First-principles data

wurtzite GaN (P63mc), Li on Ga's site next to S on N's site, charge +1, spin 1, about Cs symmetry, nucleus: Ga with 3 N at 1.91 to 1.93 Å and 1 S at 2.29 Å, 4.87 Å from the atom with the most spin by HSE (remark: the isotropic part lacks core polarization) → Fermi contact term for ⁶⁹Ga -4.46 MHz, axial hyperfine coupling constant b of ⁶⁹Ga (with A∥ = a + 2b) 1.15 MHz